Computed values

Q: What does LDA give for Hf0.5Zr0.5O2 (polar orthorhombic, No. 29) doped with Ba and W on 6.25% and 6.25% of the cation sites respectively (mechanically free, single Hf14Zr14Ba2W2O64 SQS, monodomain, long axis as 1, polarization as 3, sign of P taken from the fluorite reference) (remark: not checked against measurements)?
A: The d33,f (clamped film, along c) is -6.08 pm/V.

Task: estimate the LDA result for wurtzite ZnO co-doped with Na (16.7% of cation sites) and Y (16.7% of cation sites) (stress-free, Zn32Na8Y8O48 SQS supercell, one configuration, monodomain) (remark: the same calculation in r2SCAN+rVV10 missed its lab check; functionals disagree widely).
Answer: d33,f (clamped film, along c) 11.49 pm/V

Task: estimate the r2SCAN result for polar orthorhombic Hf0.5Zr0.5O2 (Pca2₁) with N on 3.12% of anion sites, charge-compensated by vacancies on 1.56% of O sites (biaxially strained (0%) (111) film, one Hf16Zr16O61N2 special quasi-random supercell, monodomain state, direction 1 the long axis and direction 3 the polar axis, with P measured from fluorite) (remark: not checked against measurements).
Answer: out-of-plane d33,f of a substrate-clamped film -1.82 pm/V